First-principles data

PBEsol on HSE06 geometries gives a defect pair of Zr substituting for Al and Zn substituting for Al in alpha-Al2O3 (charge +1, spin 1/2, about C1 symmetry, nucleus: Al with 6 O at 1.82 to 2.00 Å, 1.86 Å from the atom with the most spin) (remark: the isotropic part lacks core polarization) an isotropic component of the aluminum-27 hyperfine interaction of -18.1 MHz and a ²⁷Al anisotropic hyperfine constant b (A∥ = a + 2b) of 0.76 MHz.
HSE06 predicts that Na substituting for Al in w-AlN (charge +2, spin 1, about C3v symmetry, nucleus: Al with 4 N at 1.86 to 1.89 Å, 1.89 Å from the atom with the most spin, mean of 6 alike) (remark: the ground state is unsure; may be spin-contaminated; the isotropic part lacks core polarization) has an isotropic component of the aluminum-27 hyperfine interaction of -14.5 MHz and a ²⁷Al anisotropic hyperfine constant b (A∥ = a + 2b) of 0.60 MHz.